formula; case; theory; remark; core-level W 4f7/2 binding energy (from the Fermi level, calibrated to one measured line) [eV]; core-level W 4f7/2 binding-energy shift (relative to the substrate's own line) [eV]
pristine W(110); "surface W atom (bonded to H and 10 W; level with the adsorbate-free surface's top heavy atom; one of 2 alike) beside reacted BuSH (split into C4H9S (on W) and H (on W)), areal coverage of 0.88 per square nanometer"; RPBE ΔSCF on r²SCAN+rVV10 geometries; "its lab check passed, but had no case like this; other products may be lower"; 31.18; -0.21